Simulation summary

formula, space group, method, result
SrPd5Ge2, "Immm, #71", r²SCAN, ΔE_f -0.6 eV atom⁻¹
Mg2NiGa8, P4/mmm, r²SCAN, 400–700 nm absorption cross section per volume of a sphere in water in the small-particle limit 6.7 μm²/μm³; 700–1350 nm absorption cross section per volume of a sphere in water in the small-particle limit 1.9 μm²/μm³